monoclinic zirconium oxide, Zr-site Mn, charge 0, spin 3/2, about C1 symmetry, nucleus: O with 1 Mn at 2.03 Å and 3 Zr at 2.18 to 2.29 Å, 2.03 Å from the atom with the most spin; r2SCAN on HSE06 geometries; ¹⁷O NQCC: -3.47 MHz; net unpaired spin inside the atomic Voronoi polyhedron: -0.011 electrons
m-hafnium dioxide, pair made of a Li interstitial defect and Hf-site Si, charge 0, spin 1/2, about C1 symmetry, nucleus: O with 1 Li at 1.90 Å and 3 Hf at 2.12 to 2.21 Å, 2.73 Å from the atom with the most spin; r2SCAN on HSE06 geometries (remark: this charge is never the stable one); ¹⁷O NQCC: 0.97 MHz; net unpaired spin inside the atomic Voronoi polyhedron: 0.032 electrons
alpha-aluminium oxide in R-3c, Al-site Sc, charge +1, spin 1/2, about C1 symmetry, nucleus: O with 3 Al at 1.85 to 1.95 Å and 1 Sc at 2.04 Å, 2.49 Å from the atom with the most spin; r2SCAN on HSE06 geometries; ¹⁷O NQCC: 1.66 MHz; net unpaired spin inside the atomic Voronoi polyhedron: 0.063 electrons
B1 magnesia, Mg-site Fe, charge -1, spin 3/2, about D2h symmetry, nucleus: O with 5 Mg at 2.00 to 2.08 Å and 1 Fe at 2.23 Å, 2.23 Å from the atom with the most spin, mean of 4 alike; r2SCAN on HSE06 geometries (remark: the sign means little, as η is near 1); ¹⁷O NQCC: -0.34 MHz
rutile SnO2 in P42/mnm, Cu on Sn's site, charge 0, spin 3/2, about C2v symmetry, nucleus: O with 1 Cu at 2.01 Å and 2 Sn at 2.05 Å, 2.01 Å from the atom with the most spin, mean of 4 alike; r2SCAN on HSE06 geometries (remark: the ground state is unsure); ¹⁷O NQCC: 6.38 MHz; net unpaired spin inside the atomic Voronoi polyhedron: 0.194 electrons
hafnon (hafnium orthosilicate), pair made of O-site N and O-site N, charge -1, spin 1/2, about C1 symmetry, nucleus: O with 1 Si at 1.63 Å and 2 Hf at 2.12 to 2.25 Å, 2.81 Å from the atom with the most spin; PBEsol on HSE06 geometries (remark: this charge is never the stable one; the sign means little, as η is near 1); ¹⁷O NQCC: -2.38 MHz
HfZrO4 in Pc, Al on Zr's site next to Y on Zr's site, polar orthorhombic phase, Hf and Zr in alternate (001) planes, charge -1, spin 1/2, about C1 symmetry, nucleus: O with 1 Hf at 2.05 Å, 1 Zr at 2.12 Å and 1 Y at 2.14 Å, 2.93 Å from the atom with the most spin; r2SCAN on HSE06 geometries (remark: this charge is never the stable one); ¹⁷O NQCC: 1.52 MHz; net unpaired spin inside the atomic Voronoi polyhedron: 0.027 electrons
hexagonal lanthanum(III) oxide, O-site C, charge 0, spin 1, on the O site with 6 La at a mean 2.73 Å, about C2h symmetry, nucleus: O with 4 La at 2.34 to 2.44 Å, 5.07 Å from the atom with the most spin, mean of 4 alike; r2SCAN on HSE06 geometries; ¹⁷O NQCC: -0.44 MHz; net unpaired spin inside the atomic Voronoi polyhedron: 0.010 electrons
beta-gallia in C2/m, pair made of Ga-site Li and O-site F, charge +1, spin 1, on the Ga site with 4 O at a mean 1.84 Å and the O site with 3 Ga at a mean 1.91 Å, about Cs symmetry, nucleus: O with 3 Ga at 1.85 to 2.00 Å, 2.48 Å from the atom with the most spin, mean of 2 alike; r2SCAN on HSE06 geometries; ¹⁷O NQCC: 2.48 MHz; net unpaired spin inside the atomic Voronoi polyhedron: 0.173 electrons
rutile titania in P4_2/mnm, Ti-site vanadium, charge 0, spin 1/2, about C2v symmetry, nucleus: O with 3 Ti at 1.93 to 2.00 Å, 5.45 Å from the atom with the most spin, mean of 4 alike; PBEsol on HSE06 geometries (remark: its structure isn't quite that of the measured centre; the sign means little, as η is near 1); ¹⁷O NQCC: 0.96 MHz